{"compound": "MoOI2 surface species on tetragonal MoSi2(110) with Mo and Si in the outermost layer", "method": "rev-vdW-DF2", "remark": "this method missed its lab check", "adsorption energy E_ads (negative = bound) [eV]": -5.31, "formation energy referenced to solid Mo and gas-phase HI, H2O and H2 [eV]": -4.35}
{"compound": "HCN on Si-terminated tetragonal WSi2(112) with 14.5 preadsorbed Si atoms/nm²", "system": "1.24 nm² cell", "method": "r²SCAN+rVV10//rev-vdW-DF2", "remark": "the same calculation in rev-vdW-DF2 missed its lab check on clean surfaces; an adsorbed state may be short-lived; the search may have missed a lower arrangement of the layer", "adsorption energy E_ads (negative = bound) [eV]": -1.93}
{"compound": "Si2Cl6 adsorbed on Si-terminated CoSi2(111) precovered with 2.7 Me-amd per nm²", "system": "1.49 nm² cell, Me-amd: N,N'-dimethylacetamidinate", "method": "RPBE//rev-vdW-DF2", "remark": "the same calculation in rev-vdW-DF2 missed its lab check on clean surfaces; the layer has a lower arrangement that the search missed", "adsorption energy E_ads (negative = bound) [eV]": 0.73}
{"compound": "NH2 adsorbed on GaN(10-10), with one F on each top Ga and one H on each top N", "system": "coverage 1.01 per nm², intact", "method": "HSE06-D3//r²SCAN+rVV10", "remark": "not checked against measurements", "adsorption energy (negative if bound) [eV]": -0.59}
{"compound": "NH2 on fluorinated MgO(111) (13.1 bridging F/nm²)", "system": "coverage 1.09 per nm², intact", "method": "rev-vdW-DF2//r²SCAN+rVV10", "remark": "not checked against measurements", "adsorption energy (negative if bound) [eV]": -0.10}
{"compound": "HCl adsorbed on Si-terminated NbSi2(10-12) precovered with 5.2 Cl per nm²", "system": "1.53 nm² cell", "method": "r²SCAN+rVV10//rev-vdW-DF2", "remark": "the same calculation in rev-vdW-DF2 missed its lab check on clean surfaces", "adsorption energy E_ads (negative = bound) [eV]": -0.33, "adsorption energy penalty vs. the clean surface (positive = weaker binding) [eV]": -0.11}
{"compound": "SiH(NMe2)3 adsorbed on bare monoclinic HfO2(001)", "system": "coverage 0.95 per nm², intact", "method": "HSE06-D3//r²SCAN+rVV10", "remark": "not checked against measurements; the surface is metastable, as it has a lower form; at best metastable, as a reacted form is lower in r2SCAN+rVV10; a bond of the surface opens", "adsorption energy (negative if bound) [eV]": -2.61}
{"compound": "Zr(NEtMe)4 adsorbed on bare C54-TiSi2(001)", "system": "coverage 0.64 per nm², intact", "method": "optB88-vdW", "remark": "not checked against measurements; the thin slab distorts; the surface is metastable, as it has a lower form", "adsorption energy (negative if bound) [eV]": -3.41}
{"compound": "XeF2 adsorbed on Ge(100)-(2×1) with one OH and one H per dimer, all OH on the same side of the row", "system": "coverage 0.78 per nm², intact", "method": "RPBE-D3//r²SCAN+rVV10", "remark": "not checked against measurements; at best metastable, as a reacted form is lower in r2SCAN+rVV10", "adsorption energy (negative if bound) [eV]": -0.37}
{"compound": "RuO4 adsorbed on the Ru/Si-terminated (110) facet of RuSi with CsCl-type structure at an Cl precoverage of 6.2 per nm²", "system": "0.97 nm² cell", "method": "rev-vdW-DF2", "remark": "this method missed its lab check on clean surfaces; the surface itself rearranges; the layer rearranges into a higher form than its reference, and a lower one may exist; the search may have missed a lower arrangement of the layer", "adsorption energy E_ads (negative = bound) [eV]": -3.91, "adsorption energy penalty vs. the clean surface (positive = weaker binding) [eV]": 0.83}
{"compound": "CH3* on Ir(111) at an acac precoverage of 1.9 nm⁻²", "system": "1.61 nm² cell, acac: acetylacetonate", "method": "rev-vdW-DF2", "remark": "this method missed its lab check on clean surfaces", "adsorption energy E_ads (negative = bound) [eV]": -2.22}
{"compound": "PH3 on α-quartz SiO2(10-10) hydroxylated with 7.6 vicinal ≡Si–OH per nm²", "system": "coverage 0.76 per nm², intact", "method": "rev-vdW-DF2//r²SCAN+rVV10", "remark": "the same calculation in r2SCAN+rVV10 missed its lab check", "adsorption energy (negative if bound) [eV]": -0.29}
{"compound": "cyclo[CH(SiH3)CHCHCHCH] on NiSi(010) with mixed Ni–Si termination (cell axes ordered b < a < c)", "method": "r²SCAN+rVV10//rev-vdW-DF2", "remark": "the same calculation in rev-vdW-DF2 missed its lab check", "adsorption energy E_ads (negative = bound) [eV]": -3.19, "formation energy E_f with respect to gaseous SiH4, CH4 and H2 [eV]": 3.57}
{"compound": "SiH3(NMe2) adsorbed on bare monoclinic ZrO2(001)", "system": "coverage 0.93 per nm², intact", "method": "RPBE-D3//r²SCAN+rVV10", "remark": "not checked against measurements; the surface is metastable, as it has a lower form; at best metastable, as a reacted form is lower in r2SCAN+rVV10", "adsorption energy (negative if bound) [eV]": -1.26}
{"compound": "CoCp(CO)2 adsorbed on fluorinated rutile TiO2(110), with 5.2 terminal F and 5.2 bridging F per nm²", "system": "coverage 0.87 per nm², intact", "method": "HSE06-D3//r²SCAN+rVV10", "remark": "not checked against measurements; the gap nearly closes, so it's sensitive to the cell and method; depends on the slab's thickness; the surface is metastable, as it has a lower form", "adsorption energy (negative if bound) [eV]": -1.16}
{"compound": "ZrCl4 adsorbed on H-terminated diamond(111) (one H per surface C)", "system": "coverage 1.14 per nm², intact", "method": "rev-vdW-DF2//r²SCAN+rVV10", "remark": "not checked against measurements", "adsorption energy (negative if bound) [eV]": -0.35}
{"compound": "N2H4 adsorbed on Ru(0001) with a precoverage of 2.9 PF3 nm⁻²", "system": "1.02 nm² cell", "method": "RPBE//rev-vdW-DF2", "remark": "the same calculation in rev-vdW-DF2 missed its lab check on clean surfaces", "adsorption energy E_ads (negative = bound) [eV]": -0.99, "adsorption energy penalty vs. the clean surface (positive = weaker binding) [eV]": -0.21}
{"compound": "CH4 on the bare nickel (100) surface", "system": "coverage 1.04 per nm², intact", "method": "r²SCAN+rVV10", "remark": "this method missed its lab check", "adsorption energy (negative if bound) [eV]": -0.19}
{"compound": "dicobalt hexacarbonyl tert-butylacetylene adsorbed on Si(100)-(2×1), with one NH2 and one H on each dimer, and every NH2 on the same side of the row", "system": "coverage 0.42 per nm², intact", "method": "ωB97M-V//r²SCAN+rVV10", "remark": "not checked against measurements", "adsorption energy (negative if bound) [eV]": -0.80}
{"compound": "(CH3)2NNH2 on Co(0001)", "method": "r²SCAN+rVV10//rev-vdW-DF2", "remark": "the same calculation in rev-vdW-DF2 missed its lab check", "adsorption energy E_ads (negative = bound) [eV]": -1.51, "formation energy E_f with respect to gaseous CH4, NH3 and H2 [eV]": 2.24}
{"compound": "CH3 adsorbed on Si-terminated PtSi(011) (axes b < a < c) precovered with 6.3 Cl per nm²", "system": "1.58 nm² cell", "method": "optB88-vdW//rev-vdW-DF2", "remark": "the same calculation in rev-vdW-DF2 missed its lab check on clean surfaces; the surface itself rearranges", "adsorption energy E_ads (negative = bound) [eV]": -1.81, "adsorption energy penalty vs. the clean surface (positive = weaker binding) [eV]": 1.18}
{"compound": "aniline adsorbed on Cu(100), with half a layer of Cl in fourfold hollows (c(2×2))", "system": "coverage 0.99 per nm², intact", "method": "vdW-DF2", "remark": "not checked against measurements; the slab relaxes otherwise than in r2SCAN+rVV10", "adsorption energy (negative if bound) [eV]": -0.74}
{"compound": "MoO2(acac)2 adsorbed on Mo(110) precovered with 9.1 NH per nm²", "system": "1.75 nm² cell, acac: acetylacetonate", "method": "RPBE//rev-vdW-DF2", "remark": "the same calculation in rev-vdW-DF2 missed its lab check on clean surfaces; the layer rearranges into a higher form than its reference, and a lower one may exist; the layer has a lower arrangement that the search missed", "adsorption energy E_ads (negative = bound) [eV]": -0.77}
{"compound": "HF adsorbate on Al-terminated Al3Ti(110) bearing 15.0 F atoms nm⁻²", "system": "1.4 nm² cell", "method": "RPBE//rev-vdW-DF2", "remark": "the same calculation in rev-vdW-DF2 missed its lab check on clean surfaces; the surface itself rearranges; the layer rearranges into a lower form than its reference; may include a further rebuilding of the surface", "adsorption energy E_ads (negative = bound) [eV]": -0.02, "adsorption energy penalty vs. the clean surface (positive = weaker binding) [eV]": 0.12}
{"compound": "SiH3CH3 adsorbate on the Si termination of TaSi2(10-12) with an existing CH3O adlayer (7.9 CH3O nm⁻²)", "system": "1.53 nm² cell", "method": "rev-vdW-DF2", "remark": "this method missed its lab check on clean surfaces; the surface itself rearranges; the layer rearranges into a lower form than its reference; an adsorbed state may be short-lived; it may split as it lands; the layer has a lower arrangement that the search missed; the search may have missed a lower arrangement of the layer; may include a further rebuilding of the surface", "adsorption energy E_ads (negative = bound) [eV]": -0.26}
{"compound": "EtOH adsorbed on fluorinated α-Al2O3(1-102), with 8.2 terminal F and 8.2 bridging F per nm²", "system": "coverage 0.82 per nm², intact", "method": "rev-vdW-DF2//r²SCAN+rVV10", "remark": "not checked against measurements; the surface is metastable, as it has a lower form; a bond of the surface opens", "adsorption energy (negative if bound) [eV]": -2.11}
{"compound": "Si2Cl6 adsorption complex on an isolated two-dimensional WS2 single layer", "system": "coverage 0.72 per nm², intact", "method": "HSE06-D3//r²SCAN+rVV10", "remark": "not checked against measurements", "adsorption energy (negative if bound) [eV]": -0.86}
{"compound": "MoO2Cl2 adsorption on AlN(0001) with F coverage of three quarters relative to the top Al atoms", "system": "coverage 1.00 per nm², intact", "method": "RPBE-D3//r²SCAN+rVV10", "remark": "not checked against measurements; the slab has an unscreened polarization field; a bond of the surface opens", "adsorption energy (negative if bound) [eV]": -2.66}
{"compound": "Al(dmap)I2 adsorbed on Al-terminated NiAl(100)", "system": "dmap: 1-dimethylamino-2-propoxide", "method": "rev-vdW-DF2", "remark": "this method missed its lab check; some starts fell apart, so it may be short-lived", "adsorption energy E_ads (negative = bound) [eV]": -2.94, "formation energy from Al(s), CH4(g), H2O(g), NH3(g), HI(g) and H2(g) [eV]": -2.15}
{"compound": "TiCl3 on the Si/Ti-terminated (0001) surface of Ti5Si3", "method": "optB88-vdW//rev-vdW-DF2", "remark": "the same calculation in rev-vdW-DF2 missed its lab check; the program warned about an electronic state", "adsorption energy E_ads (negative = bound) [eV]": -4.25, "formation energy, ΔE_form, using solid Ti, HCl gas and H2 gas as references [eV]": -7.16}
{"compound": "NH3 adsorbate on the CoAl(110) slab with mixed Al–Co termination and a pre-existing adlayer of 6.6 Al(CH3) units per nm²", "system": "0.91 nm² cell", "method": "RPBE//rev-vdW-DF2", "remark": "the same calculation in rev-vdW-DF2 missed its lab check on clean surfaces", "adsorption energy E_ads (negative = bound) [eV]": 0.34, "adsorption energy penalty vs. the clean surface (positive = weaker binding) [eV]": 0.84}
{"compound": "Rh(acac)(cod) adsorbed on Rh(111) precovered with 5.7 CO per nm²", "system": "1.57 nm² cell, acac: acetylacetonate, cod: 1,5-cyclooctadiene", "method": "r²SCAN+rVV10//rev-vdW-DF2", "remark": "the same calculation in rev-vdW-DF2 missed its lab check on clean surfaces; the slab's lower magnetic state isn't used", "adsorption energy E_ads (negative = bound) [eV]": -3.75, "adsorption energy penalty vs. the clean surface (positive = weaker binding) [eV]": -0.37}